Computed values

a-InGaZnO4 (low density, 4.75 g/cc), O atom (bonded to 3 In and 1 Zn; 3.28 Å from the defect) at interstitial H (charge +1; as a hydroxyl; nearest metals In at 2.5 Å, In at 2.6 Å, In at 2.7 Å, Zn at 2.9 Å and Ga at 3.2 Å); LAK on r2SCAN geometries (remark: such values missed their lab check; a learned potential made the glass); ¹⁷O QCC (C_Q): 2.98 MHz